{"compound": "WS₂", "space_group": "P6₃/mmc, #194", "system": "+2% uniaxial strain along [11-20], other dimensions held", "method": "HSE", "theoretical E_gap [eV]": 1.43, "experiment": "unstrained WS2 (P63/mmc): band gap = 1.4 eV (indirect, bulk)"}
{"compound": "MnNiB₂P₂", "space_group": "Pm, #6", "system": "+2.4% biaxial strain in the (010) plane, other dimensions held", "method": "GGA-PBEsol", "theoretical E_gap [eV]": 0.00}
{"compound": "MoCo", "space_group": "P4/mmm", "method": "LDA", "theoretical E_gap [eV]": 0.00}
{"compound": "Pb₃Si₃N₈", "space_group": "R3, #146", "method": "TPSS", "theoretical E_gap [eV]": 0.31}
{"compound": "CsGeBr₂I", "space_group": "Amm2, #38", "method": "GW (G0W0@PBE)", "theoretical E_gap [eV]": 1.63}
{"compound": "alpha-quartz SiO2", "space_group": "P3221", "method": "GGA-PBE", "theoretical E_gap [eV]": 5.76, "experiment": "band gap = 9.0 eV (quartz, approximate)"}
{"compound": "MoTiN₂", "space_group": "P4/mmm, #123", "method": "GGA-PBEsol", "theoretical E_gap [eV]": 0.00}
{"compound": "C16 Zr₂Rh", "system": "-0.75% biaxial strain in the (001) plane", "method": "r²SCAN", "theoretical E_gap [eV]": 0.00, "experiment": "unstrained Zr2Rh (I4/mcm): band gap = 0 eV (a metal, no gap)"}
{"compound": "Y₃AlN₄", "space_group": "P3m1, #156", "method": "LDA", "theoretical E_gap [eV]": 1.64}
{"compound": "Ta₂VN₃", "space_group": "P6̄, #174", "system": "+0.8% uniaxial strain along [1-100]", "method": "GGA-PBEsol", "theoretical E_gap [eV]": 0.00}
{"compound": "AsScSeTe₂", "space_group": "R3m, #160", "method": "GW (G0W0@PBE)", "theoretical E_gap [eV]": 0.46}
{"compound": "BaSrZr₂O₆", "space_group": "P4/mmm, #123", "system": "+2% biaxial strain in the (001) plane", "method": "r²SCAN", "theoretical E_gap [eV]": 3.62}